First-principles data

We ran r2SCAN+rVV10//rev-vdW-DF2 on AlH3(N(CH3)3) adsorbed on Al-terminated Al3Ta(110) precovered with 8.6 CH3O per nm² (1.4 nm² cell) (remark: the same calculation in rev-vdW-DF2 missed its lab check on clean surfaces; an adsorbed state may be short-lived; it may split as it lands; the layer has a lower arrangement that the search missed) and found that its E_ads (negative if bound) is -0.35 eV.

We ran DFT (r2SCAN) on Ta at the coincidence interface of Ir(111) with β-Si3N4(0001) (one solute atom per 1.60 nm², matched at 25:3 surface cells, rotated by 30°, Si3N4 strained by 3.2% and 3.2%) (remark: not checked against measurements; an idealized interface, with no sites tried inside the Si3N4; the fracture surfaces are metastable) and found that its fracture-surface segregation energy of a solute in Ir, from a bulk substitutional site to the Ir fracture surface, negative if bound is -0.39 eV.

When the etch reaction SnF4(s) + DME(g) → SnF4(DME)(g) (DME = 1,2-dimethoxyethane) of bulk SnF4 (space group I4/mmm) is calculated with HSE06-D3(BJ)//r2SCAN+rVV10 (remark: only r2SCAN+rVV10 has a lab check's verdict), the ΔE_overall per atom removed is 0.38 eV.

When gaseous Rh(iPr-amd)(C2H4) (name: (N,N'-diisopropylacetamidinato)(ethylene)rhodium) is calculated with binary-encounter-Bethe (BEB) theory on Hartree-Fock orbitals with an ωB97M-V threshold (remark: not checked against measurements), the electron-impact total ionization cross section (TICS) at 8 eV is 0.316 Å², the electron-impact total ionization cross section (TICS) at 10 eV is 1.00 Å², the electron-impact total ionization cross section (TICS) at 12 eV is 2.22 Å², the electron-impact total ionization cross section (TICS) at 15 eV is 5.33 Å², the electron-impact total ionization cross section (TICS) at 20 eV is 12.7 Å² and the electron-impact total ionization cross section (TICS) at 30 eV is 23.9 Å².

When cadmium(II) sulfide (space group No. 216) (in shear on (111) along [11-2], other stresses relaxed) is calculated with RPBE (remark: the same calculation in r2SCAN missed its lab check; another distortion may set in much earlier), the ideal shear strength (ISS) taken as the first peak in true stress is 2.92 GPa.

When a Cl atom (in Cl5Si2; bonded to Si; accepting an H bond from O) of the adsorbed product of the step O-H* + Si2Cl6 → O-Si(SiCl3)Cl2* + HCl (SiCl3 = trichlorosilyl) on hydroxyl-covered β-Ga2O3(010) slab with 5.8 terminal and 5.8 bridging OH per nm² of surface (coverage 0.73 per nm²) is calculated with r2SCAN ΔSCF on r2SCAN+rVV10 geometries (remark: its lab check passed, but had no case like this; the product may have lower forms), the EB(Cl 2p3/2) (adsorbate-free surface E_vac = 0, calibrated to one experimental line) is 203.34 eV.

When an In atom (bonded to 6 O; 2.56 Å from the defect) at interstitial H (charge -1; as a hydroxyl; nearest metals In at 2.6 Å, Ga at 2.6 Å, In at 2.6 Å, In at 2.6 Å and Ga at 2.9 Å) in amorphous phase of In-Ga-Zn-O with 3:2:1 cation stoichiometry is calculated with HSE06 on r2SCAN geometries (remark: such values missed their lab check, which had only other elements; a learned potential made the glass; it may ionize in a larger cell; metals trap two of the electrons, and in HSE06 such forms are almost never as stable as charge +1), the nuclear quadrupole interaction constant C_Q(¹¹⁵In) is 247 MHz.

When an O atom (bonded to 2 In and 1 Ga at 1.79 to 2.30 Å) in amorphous indium-gallium oxide (1:2 In:Ga) (defect-free, quenched sample 5) is calculated with r2SCAN with semicore states (remark: such values missed their lab check; a learned potential made the glass), the oxygen-17 quadrupolar coupling C_Q is 5.83 MHz.

When an O atom (bonded to 1 Si at 1.58 Å and 1 Al at 1.74 Å with an angle of 142°; bonded to the added Al; 3.6 Å into the amorphous SiO2 from the electrode's outer plane) at Al on Si's site (3.0 Å into the amorphous SiO2 from the electrode's outer plane) in a stack of W(110)/a-SiO2/W(110) stack with 1.8 extra O atoms per nm² is calculated with DFT (r2SCAN) (remark: one small model of the interface; the stack has a lower, rebuilt form; includes a wider rearrangement of the stack), the ground-state QTAIM charge of O is -1.67 e and the screening charge (electrons gained) on the core-hole atom in bands within roughly 1 eV of EF is 0.00.

When a polar o-phase (Pca21) Hf0.5Zr0.5O2 (111) layer between two grounded Pt (111) contacts (6 cation planes thick, ordered alloy, fcc Pt strained to fit the film, abrupt single-domain model, polarization counted from cubic fluorite, with 1 O removed for each outermost cation at its top interface, polarized toward the top interface) is calculated with LDA on r2SCAN+rVV10 geometries (remark: not checked against measurements; an electrode reconstructed; the film became polar in the plane at an interface; an electrode reconstructed in the reference capacitor), the Φn(top interface) − Φn(stoichiometric top interface) is -1.07 eV.

When the etch step (*Si)GeCl3 + Cl(g) → *Si• + GeCl4(g) (Cl• breaking the last Ge-Si back bond, from the Ge side; once the site has reacted with 2 Cl2) on Si0.5Ge0.5(100)-(2×1) with its dimer atoms each bearing one Cl (at a site where one Ge atom starts bonded to Cl at 2.17, Cl at 2.18, Cl at 2.19, Si at 2.53 Å, 1.22 nm² cell) is calculated with transition-state theory on HSE06-D3(BJ)//r2SCAN+rVV10 with a ωB97M-V cluster correction (remark: r2SCAN+rVV10 missed its lab check on barriers; a lower path may exist; includes the strain of a crowded layer; one random arrangement of the alloy; semilocal DFT tends to lower or remove radicals' barriers; without the halogen atom's spin-orbit coupling), the log10 of the rate in s⁻¹ at which a free site reacts over the barrier with the gas at 1 Torr, 25 °C is -2.0, the log10 of the rate in s⁻¹ at which a free site reacts over the barrier with the gas at 1 Torr, 250 °C is 0.7 and the log10 of the rate in s⁻¹ at which a free site reacts over the barrier with the gas at 1 Torr, 600 °C is 2.2.

We ran PBEsol ΔSCF on r2SCAN+rVV10 geometries on a surface W atom (bonded to 10 W, and to Hf of the adsorbate; level with the adsorbate-free surface's top heavy atom; one of 2 alike) beside intact adsorbed HfCp(NMe2)3 on W(110) (clean surface) (coverage 0.88 per nm²) (remark: its lab check passed, but had no case like this; partly dissociated, with a bond stretched by over 18%) and found that its W 4f7/2 binding energy (referenced to the Fermi level, calibrated to one measured line) is 30.93 eV and its XPS chemical shift of W 4f7/2 from the substrate component is -0.46 eV.

When the recoil ejection of HfBr2 from the surface of monoclinic HfO2 (-111) slab, initially bare and then modified by exchanging O for 2 Br (0.8 per nm²) (kick along the outward normal to the group HfBr2 as a whole with ligands that it shared with its neighbours, which has 5 Hf-O and 3 Br-Hf bonds to the surface and whose Hf lies 1.98 Å below the highest atom, 1.31 nm² cell at 0 K, one trajectory after a recoil of 18.18 eV, the departing fragment being the kicked atoms with any ligands that hung on them, less any that have broken away) is calculated with r2SCAN molecular dynamics, the peak force opposing the fragment's departure is 6.82 eV/Å and the height gained by the departing fragment at the maximum pull-back force is 0.78 angstrom.

We ran RPBE//rev-vdW-DF2 on CH3CH2OH(ads) → CH3CH2O(ads) + H(ads) on Ru(0001) at an O precoverage of 9.8 nm⁻² (1.02 nm² cell) (remark: not checked against measurements) and found that its ΔE of reaction with adsorbates at infinite separation is 0.57 eV.

We ran hybrid DFT (HSE06) on a N–Se defect pair (N_As–Se_As) in zinc-blende gallium(III) arsenide (space group No. 216) (charge 0, spin 1/2, about Cs symmetry, nucleus: Ga with 4 As at 2.45 to 2.47 Å, 7.61 Å from the atom with the most spin, mean of 2 alike) (remark: this charge is never the stable one; the cell is far too small for this state; rough, as it's sensitive to the k-mesh; the isotropic part lacks core polarization) and found that its ⁶⁹Ga isotropic hyperfine coupling is 149 MHz and its anisotropic part (A∥ − a_iso)/2 of the ⁶⁹Ga hyperfine interaction is 2.16 MHz.

When subsurface P interstitial at the Si-terminated NbSi2(10-12) surface (1.0 P atoms/nm², most stable site 2.15 to 4.3 Å deep) is calculated with rev-vdW-DF2 (remark: metastable, as a structure with a displaced host atom lies over 1 eV lower), the P vibrational frequency (lowest of three modes, frozen lattice) is 336 1/cm, the ν_mid(P) (middle of 3 modes, fixed host) is 373 1/cm and the P vibrational frequency (highest of three modes, frozen lattice) is 389 1/cm.

When an Os dopant on a Ga site in wurtzite gallium(III) nitride (charge 0, spin 1/2, about Cs symmetry, nucleus: Ga with 4 N at 1.95 to 1.96 Å, 3.19 Å from the atom with the most spin, mean of 2 alike) is calculated with PBEsol on HSE06 geometries, the ⁶⁹Ga quadrupole coupling constant is -3.06 MHz and the integrated spin magnetization in the atom's Voronoi volume is 0.006 electrons.

When wurtzite GaN with Ca on 33.3% of the cation sites and Nb on 16.7% of the cation sites (stress-free, one quasi-random Ga24Ca16Nb8N48 cell, uniform polarization reversal through the layered hexagonal structure) is calculated with r2SCAN+rVV10, the mean anion travel with respect to the cation sublattice is 1.181 angstrom and the effective charge of an anion over its travel is -3.15 e.

When an In atom (neighbours O at 2.01, 2.10, 2.15, 2.22 and 2.51 Å; nearest metal In at 3.15 Å; 2.44 Å from the defect) at an O vacancy (charge +2; the missing O was bonded to 3 In; nearest metals In at 2.1 Å, In at 2.2 Å, In at 2.4 Å, In at 2.8 Å and In at 3.3 Å) in non-crystalline In2O3 is calculated with r2SCAN ΔSCF (remark: not checked against measurements; a learned potential made the glass; without the cell's charged background, about 0.2 eV higher per unit of positive charge), the In 3d core-level shift (CLS) from the mean In binding energy in the pristine film is 0.59 eV.

We ran r2SCAN+rVV10 on the band of the bend of OH bonded to Ga and In (mixed with the bend of OH bonded to two Zn; the 3rd highest in wavenumber of 4 such; one mode per cell) at the reacting site before the step O-H* + O-WF5* → (O)2WF4* + HF (earlier: WF6 binds at O-H and loses F as HF) on amorphous InGaZnO4 surface with 6.9 OH groups per nm² (1.2 nm² cell) (remark: such values missed their lab check in r2SCAN+rVV10; one small patch, and a learned potential made the glass) and found that its harmonic wavenumber is 843 1/cm and its harmonic frequency ω of the deuterated analog (D for H) is 602 1/cm.

When P_Ta in a-TaB2 (mean over sites) is calculated with DFT (r2SCAN) (remark: not checked against measurements; a learned potential made the glass; some hops differ from the host atom's; only 2 sites gave a value; sites were chosen for an easy hop of the host's atom), the ΔQ relative to Ta self-diffusion (ΔEm − Eb, vacancy mechanism, Eb > 0 for attraction) is -1.94 eV.

When a Zn atom (bonded to 4 O at 1.90 to 2.13 Å) in amorphous indium-zinc oxide (1:3 In:Zn) (defect-free, quenched sample 5) is calculated with LAK on r2SCAN geometries (remark: such values missed their lab check; a learned potential made the glass), the ⁶⁷Zn C_Q is 26.2 MHz.

We ran r2SCAN molecular dynamics on the recoil ejection of SiF3 from the surface of (110)-oriented Si slab with one Si-H bond per top atom, to which 4.8 HF per nm² is then added (kick along the outward normal to the group SiF3 as a whole, which has 1 Si-Si bond to the surface and whose Si lies 1.43 Å below the highest atom, 1.25 nm² cell at 0 K) (remark: this method missed its lab check on differences between elements' cohesive energies; a weaker kick sends it skimming sideways, and might free it in the end; the threshold for a recoil of one of its atoms alone could be quite different) and found that its minimum recoil energy for ejection is 5.75 eV and its Eth(recoil)/E_removal(frozen atoms) is 1.82.

When an O atom (bonded to 2 Ga and 2 Zn; 3.89 Å from the defect) at interstitial H (charge -1; as a hydroxyl; nearest metals Zn at 2.4 Å, Zn at 2.5 Å, Ga at 2.6 Å, Ga at 2.7 Å and Zn at 2.7 Å) in amorphous Ga-Zn oxide (Ga:Zn = 1:1) is calculated with HSE06 on r2SCAN geometries (remark: such values missed their lab check; a learned potential made the glass; metals trap two of the electrons; includes a lasting rearrangement of the glass), the oxygen-17 quadrupolar coupling C_Q is 2.47 MHz.

When Al(CH3) adsorbed on Al/Rh-terminated RhAl(110) precovered with 15.8 Al per nm² (1.01 nm² cell) is calculated with rev-vdW-DF2 (remark: the surface itself rearranges), the shortest bond from adsorbate Al to surface Al is 2.60 angstrom, the r(Al–C) within the adsorbate is 1.97 angstrom and the r(C–H) within the adsorbate is 1.10 angstrom.

When one impact of a neutral 5 eV H atom on rearranged form of bare β-Si3N4(0001) (incident along the normal, aimed at a point 0.1 Å from the highest Si atom, on a line that passes 0.10 Å from Si 0.6 Å below the top and 1.66 Å from N at the top, slab at 0 K, depths below the host's highest atom, negative above it) is calculated with r2SCAN molecular dynamics (remark: one trajectory, not a mean), the projectile dNN (t = 12.2 fs) is 2.21 angstrom and the projectile dNN (t = 14.3 fs) is 2.87 angstrom.

When a Pt interstitial defect in ordered In0.25Al0.75As (space group No. 215) (an ordered alloy) is calculated with DFT (r2SCAN) (remark: the spin is unsure; a lower state may be missing), the unpaired electron number in the q = +2 state is 0.0, the unpaired electron number in the q = +1 state is 1, the unpaired electron number in the q = 0 state is 0.0, the unpaired electron number in the q = -1 state is 1, the m_loc(Pt), q = +1, PAW-sphere projection is 0.20 μ_B and the m_loc(Pt), q = -1, PAW-sphere projection is 0.14 μ_B.

We ran DFT (r2SCAN) on GaP (F-43m) with Ge on 1.56% of the P sites (3.9×10²⁰ cm⁻³) (periodic array of neutral dopants, at the undoped r2SCAN lattice) (remark: not checked against measurements) and found that its SOC correction to EV − EF in a rigid-band model of the pristine host at equal hole density is 0.026 eV.

We ran PBEsol ΔSCF on r2SCAN+rVV10 geometries on an N atom (in C3H8N; bonded to 2 C, and to 2 Mo of the surface) of reacted Hf(NEtMe)4 (split into C9H24HfN3 (on Mo and O) and C3H8N (on Mo)) on (110) surface of molybdenum with a 2×1 superstructure of oxygen in threefold hollows at half-monolayer coverage (coverage 0.55 per nm²) (remark: its lab check passed, but had no case like this; other products may be lower) and found that its N 1s binding energy (referenced to the Fermi level, calibrated to one measured line) is 398.33 eV.

We ran r2SCAN+rVV10 on H-capped 4H-SiC(000-1) with 9.2 H per nm² swapped for Cl (one H on every top C before exchange) (0.98 nm² cell) (remark: a rebuilt layer, which a real surface needn't reach; on the hexagonally stacked one of this polytype's two terraces; this method missed its lab check on level shifts) and found that its surface-modification-induced change in vacuum level relative to the electrostatic potential at the slab center is 2.70 eV.

When the reaction Hf(N(CH3)2)2(NH3)(Cp)* → Hf(HN(CH3)2)(N(CH3)2)(NH2)(Cp)* on Hf/N-terminated HfN(100) is calculated with harmonic transition-state theory on r2SCAN+rVV10//rev-vdW-DF2 (remark: the same calculation in rev-vdW-DF2 missed its lab check on barriers; a much lower path may exist; further bonds break past the saddle), the log10(kf/s⁻¹) at 200 °C is -0.1, the log10(kf/s⁻¹) at 300 °C is 2.3, the log10(kf/s⁻¹) at 400 °C is 3.9 and the log10 of the reverse rate constant in s⁻¹ at 300 °C is -5.3.

When the band of the antisymmetric C-H stretch of CH2 bonded to two C (mixed with the antisymmetric C-H stretch of CH2 bonded to C and Si; one mode per cell) at the reacting site before the step O-H* + O-Si(nPr)Cl2* → (O)2Si(nPr)Cl* + HCl (earlier: Si(nPr)Cl3 binds at O-H and loses Cl as HCl) on amorphous SiO2 with 4.1 OH per nm² (1.5 nm² cell) is calculated with DFT (PBEsol) (remark: one small patch, and a learned potential made the glass), the average length of the bonds undergoing the stretching vibration is 1.106 angstrom.